{"compound": "the reaction SiHOH* → SiOH* + H* on Mo(321)", "method": "r²SCAN+rVV10//rev-vdW-DF2", "remark": "the same calculation in rev-vdW-DF2 missed its lab check", "activation energy (Ea) relative to the adsorbed reactant state [eV]": 0.02}
{"compound": "elementary step CH₃CH₂I* → CH₂CH₂I* + H* on EtCp-covered Ru(0001) (1.9 EtCp nm⁻²)", "system": "1.59 nm² of surface per periodic cell", "method": "r²SCAN+rVV10//rev-vdW-DF2", "remark": "the same calculation in rev-vdW-DF2 missed its lab check on clean surfaces' barriers; the saddle is mainly another motion than the bond's breaking; a reactant or product has no intact minimum; further bonds break past the saddle", "activation energy (Ea) relative to the adsorbed reactant state [eV]": 0.08}